Calculated properties

[DFT-PBEsol] YNi3AlTl [Imma]: formation energy = -0.32 eV atom⁻¹
[DFT-PBEsol] CsAgRuBr5Cl [P1]: formation energy = -0.76 eV atom⁻¹
[hybrid DFT (HSE06)] Rb2KRhCl6 [P-3m1]: formation energy = -1.63 eV atom⁻¹
[DFT (r2SCAN)] calcium selenate (CaSeO4) [Cmce]: formation energy = -1.82 eV atom⁻¹ [lab value: CaSeO4 (phase not stated): formation enthalpy = -1112.1 kJ/mol (powder, 298 K, solution calorimetry)]
[r2SCAN+D3(BJ)] Ca2CdO3 [Immm]: formation energy = -2.65 eV atom⁻¹
[PET-MAD-S 1.6 (machine-learned potential)] Sr3Pd6Sn3AsP2 [Fmm2]: formation energy = -0.80 eV atom⁻¹
[N12] Ta3Al2C [P4132]: formation energy = -0.53 eV atom⁻¹
[BEEF-vdW] Ba2Ag2Cu2SeS3 [Cm]: formation energy = -0.96 eV atom⁻¹